Calculated properties

RPBE + transition-state theory with r2SCAN vibrations gives tantalum trialuminide (I4/mmm) (0.2 at.% excess Ta, D022 structure) (remark: the same calculation in r2SCAN missed its lab check on diffusion in compounds; a lower path may exist) an Ea(Ta, ∥ c, 300 °C) for net transport, non-tracer of 2.49 eV, a log10 D_Ta (cm²/s) at 100 °C, ∥ c, net transport, not tracer of -37.5, a log10 D_Ta (cm²/s) at 300 °C, ∥ c, net transport, not tracer of -25.8 and a log10 D_Ta (cm²/s) at 400 °C, ∥ c, net transport, not tracer of -22.5.